| crystal | space group | method | volume-normalized absorption cross section of a small nanosphere in water (400–700 nm) [μm²/μm³] | volume-normalized absorption cross section of a small nanosphere in water (700–1350 nm) [μm²/μm³] |
|---|---|---|---|---|
| monoclinic Sn₂Pt₂Ca | P2₁/m | r2SCAN | 27 | 4.3 |